Computed values

r2SCAN+rVV10 gives Rb2 S6 Y2 Zr1 in No. 12 an energy above hull of 0.0 meV/atom, a cohesive energy of 5.25 eV/atom and a density of 3.41 g/cm³.
r2SCAN predicts that Au1 Ba2 Ge3 Zn4 in No. 115 has a reflectance (450 nm) of 53 %, a reflectance (550 nm) of 53 %, a reflectance (633 nm) of 50 % and a reflectance (650 nm) of 49 %.
r2SCAN+rVV10 predicts that ordered Y2Sn0.25Ge0.75Te in No. 166 has a volume of 28.0 Å³ per atom.
r2SCAN+rVV10 predicts that Cs3 Np3 S8 Sn1 in No. 166 has a mean Bader basin volume (Cs) of 37.2 Å³, a mean Bader basin volume (Np) of 20.8 Å³, a mean Bader basin volume (Sn) of 18.2 Å³ and a mean Bader basin volume (S) of 32.2 Å³.
r2SCAN+U predicts that Bi1 Li3 Mn1 O6 in No. 5 has a hole mass (at 4° from [101]) of 2.5 m_e, a hole mass (at 4° from [10−1]) of 16 m_e and a hole mass (along b) of 26 m_e.
r2SCAN gives Ir1 Ni2 Pt1 Rh4 in No. 123 a mean Bader charge (Ni) of 0.32 e, a mean Bader charge (Rh) of -0.01 e, a mean Bader charge (Ir) of -0.20 e and a mean Bader charge (Pt) of -0.42 e.
r2SCAN+rVV10 gives Sr3In2As4 in C2/c a formation energy of -1.04 eV per atom.
r2SCAN+rVV10 gives Br6 Rb2 Se1 in No. 225 a volume of 31.9 Å³ per atom.
r2SCAN predicts that Ce1 N1 P1 Zn1 in No. 166 has an electrons per atom (filled shells, Ce 5d) of 1.9, a band centre from the valence band top (filled shells, Ce 5d) of -3.13 eV, an electrons per atom (filled shells, Ce 4f) of 1.0, a band centre from the valence band top (filled shells, Ce 4f) of -1.46 eV, an electrons per atom (filled shells, Zn 3d) of 10 and a band centre from the valence band top (filled shells, Zn 3d) of -7.10 eV.
r2SCAN+rVV10 predicts that Ca1 La2 N1 Sn1 in No. 123 has a states at Fermi level with spin-orbit coupling of 0.44 per eV per atom.
r2SCAN gives Pt9 Sn2 Y1 in No. 123 a volume of 16.6 Å³ per atom.
r2SCAN predicts that Cr2 Cs2 O7 in No. 15 has a mean Bader charge (Cs) of 0.92 e, a mean Bader charge (Cr) of 2.17 e and a mean Bader charge (O) of -0.89 e.
r2SCAN predicts that Al4 Co1 Nd1 in No. 51 (remark: 4f levels left out) has a calculated band gap of 0.00 eV.
r2SCAN+rVV10 predicts that I6 Pu1 Sc1 in No. 12 has a nearest neighbours (Sc–I) of 2.90 Å and a nearest neighbours (Pu–I) of 3.08 Å.
r2SCAN+rVV10 predicts that In1 Te2 Y1 in No. 10 has an electron mass (at 11° from [10−1]) of 0.44 m_e, an electron mass (along b) of 0.69 m_e and an electron mass (at 3° from [101]) of 0.78 m_e.
r2SCAN+U gives Al1 Mo1 O3 in No. 11 a shear modulus of 62.3 GPa, a Young's modulus of 160 GPa, a Poisson ratio of 0.29, a density of 4.76 g/cm³, a hydrostatic bulk modulus of 114 GPa and a universal anisotropy index of 1.2.
HSE06 predicts that ordered LaOBr0.25Cl0.75 in No. 99 has a calculated least direct gap of 5.55 eV and a calculated band gap with spin-orbit coupling of 5.47 eV.
r2SCAN gives Ba3 Cl2 O5 Yb2 in No. 139 a sizes of spin moments (with spin-orbit coupling, Yb) of 0.85 μB.
r2SCAN predicts that LaPt3Ge in I4mm has a reflectance (450 nm) of 46 %, a reflectance (550 nm) of 55 %, a reflectance (633 nm) of 49 % and a reflectance (650 nm) of 48 %.
r2SCAN predicts that Al2 Ni1 Ti1 in No. 123 (remark: metallic, and in good metals electrons carry most of the heat) has an electronic thermal conductivity by Wiedemann Franz at 300 K of 55 W/(m K), a bulk over shear modulus of 1.69, a longitudinal sound speed of 7.30 km/s, a transverse sound speed of 4.20 km/s, a mean sound speed of 4.66 km/s, a Debye temperature of 579 K and a minimum lattice thermal conductivity of 1.5 W/(m K).
r2SCAN predicts that Ag1 F5 Ge1 in No. 15 has an electrons per atom (filled shells, F 2p) of 5.6 and a band centre from the valence band top (filled shells, F 2p) of -4.33 eV.
r2SCAN+rVV10 gives Cl8 Re2 S1 in No. 12 a nearest neighbours (Re–S) of 2.09 Å and a nearest neighbours (Re–Cl) of 2.25 Å.
r2SCAN gives the 121Sb Mössbauer resonance in Eu3 O14 Sb3 Zn2 in No. 166 an isomer shift against InSb (Sb) of 8.15 mm/s, a quadrupole coupling (Sb) of 6.45 mm/s, a field gradient Vzz (Sb) of -14.7 ×10²¹ V/m² and a field gradient's asymmetry (Sb) of 0.09.
r2SCAN gives Al3 Ge1 W2 in No. 1 (remark: metallic, and in good metals electrons carry most of the heat) a bulk over shear modulus of 1.76, a longitudinal sound speed of 5.75 km/s, a transverse sound speed of 3.27 km/s, a mean sound speed of 3.63 km/s, a Debye temperature of 438 K and a minimum lattice thermal conductivity of 1.1 W/(m K).
r2SCAN predicts that Ca2 La3 O13 Si3 in No. 176 has a nearest neighbours (Si–O) of 1.62 Å, a nearest neighbours (La–O) of 2.37 Å and a nearest neighbours (Ca–O) of 2.43 Å.
r2SCAN+SOC predicts that Tl5IF4 in C2/m has a valence spin splitting of 0.00 meV, a valence spin splitting coefficient α of 0.00 eV Å, a conduction spin splitting of 0.00 meV and a conduction spin splitting coefficient α of 0.00 eV Å.
r2SCAN gives C40 TaSi2 in No. 180 a states at the Fermi level per eV per atom of its element (Ta 5d) of 0.65 and a states at the Fermi level per eV per atom of its element (Si 3p) of 0.11.
r2SCAN predicts that Au4 Ge2 Zr3 in No. 189 has a volume of 18.6 Å³ per atom.
r2SCAN predicts that Ca2 In2 Ni1 in No. 12 has a resistivity times mean free path along worst axis of 36.1 ×10⁻¹⁶ Ω m².
r2SCAN+rVV10 gives C30H35N3O4 in No. 1 a mean Bader charge (C) of 0.18 e, a mean Bader charge (H) of 0.08 e, a mean Bader charge (O) of -1.16 e and a mean Bader charge (N) of -1.25 e.
r2SCAN+U gives Bi1 Fe1 O6 Sr2 in No. 87 a formation energy of -2.18 eV per atom.
r2SCAN gives F6 Li1 Mg1 Rh1 in No. 102 a field gradient Vzz (Li) of 0.032 ×10²¹ V/m², a field gradient's asymmetry (Li) of 0.80, a quadrupole coupling size (Li) of 0.031 MHz, a highest NQR line (Li) of 0.017 MHz, a field gradient Vzz (Mg) of 0.59 ×10²¹ V/m² and a field gradient's asymmetry (Mg) of 0.56.